Simulation summary

We ran r2SCAN+U on FeO (space group P21/c) and found that its calculated E$_{g}$ (direct) is 1.31 eV.
We ran PBE on hexagonal Pt$_{2}$Ba (space group P6/mmm) and found that its magnetic moment is 0.00 μB/atom.
When MoPoCl2 (space group Cm) is calculated with r2SCAN+U+rVV10, the mean atomic volume is 28.3 Å^3/atom.
When Mg2TiO4 (space group Pnma) is calculated with HSE06, the calculated E$_{g}$ (direct) is 6.34 eV, the mass density is 3.41 g/cm3 and the signed distance to the hull of all other phases (positive above) is 64 meV/atom. Measurements on Mg2TiO4 (Fd-3m) find a density of 3.52 g/cm³ (single crystal, synthetic octahedral crystals, specific gravity).
When CsVS2 (space group Immm) is calculated with r2SCAN+rVV10, the enthalpy of formation is -1.35 eV atom⁻¹.
We ran PBEsol+DMFT at 600 K on tetragonal TiCuSr$_{2}$O$_{5}$ (space group P4/mmm) (double counting: following, kelvin: 600) and found that its magnetic-ion share of the DMFT DOS at the gap edge where that share is smaller (0 if gapless or if a wide band sets the gap) is 18 %.
We ran r2SCAN on hexagonal MnNiS$_{2}$ (space group P6$_{3}$mc) and found that its magnetic moment is 0.75 μB/atom.
When orthorhombic Ba$_{2}$B$_{6}$O$_{11}$ (space group Fdd2) is calculated with r2SCAN, the electronic part of the relative permittivity at the r²SCAN level is 2.90.
When orthorhombic Ba$_{2}$SiTeS$_{3}$ (space group Pnma) is calculated with HSEsol, the calculated E$_{g}$ (direct) is 3.11 eV, the calculated electronic band gap E$_{g}$ with SOC included is 2.92 eV, the mass density is 4.38 g/cm3 and the signed distance to the hull of all other phases (positive above) is 40 meV/atom.
We ran r2SCAN+D4 on triclinic PCl$_{6}$Br$_{3}$ (space group P1) and found that its magnetic moment is 0.00 μB/atom.
We ran r2SCAN+rVV10 on β-sodium tetrathiophosphate and found that its enthalpy of formation is -1.05 eV atom⁻¹.
We ran r2SCAN+rVV10 on monoclinic CrCoRb$_{2}$S$_{4}$ (space group C2/m) and found that its mass density is 3.31 g/cm3, its signed distance to the hull of all other phases (positive above) is 46 meV/atom and its cohesive energy is 3.84 eV atom⁻¹.
When hexagonal Co$_{2}$Mn$_{3}$Si$_{3}$ (space group P6$_{3}$/mcm) is calculated with r2SCAN, the largest atom-resolved magnetic moment is 3.18 μ_B, the J$_{s}$ is 1.27 T, the spin polarization ratio at the Fermi energy (absolute value) is 14 % and the energy of the lowest non-ferromagnetic order relative to the ferromagnetic state is 47 meV per magnetic atom.
We ran HSE06 on chalcopyrite zinc germanium diarsenide (space group I$\bar{4}$2d) and found that its enthalpy of formation is -0.23 eV atom⁻¹. Experiment gives it a formation enthalpy of -73.2 kJ/mol.
We ran r2SCAN on orthorhombic OsRb$_{2}$O$_{4}$ (space group Cmc2$_{1}$) and found that its largest atom-resolved magnetic moment is 0.64 μ_B, its J$_{s}$ is 0.00 T and its energy of the lowest non-ferromagnetic order relative to the ferromagnetic state is -121 meV per magnetic atom.
When monoclinic Hf$_{3}$ScN$_{5}$ (space group Cm) is calculated with r2SCAN+rVV10, the mean atomic volume is 12.7 Å^3/atom.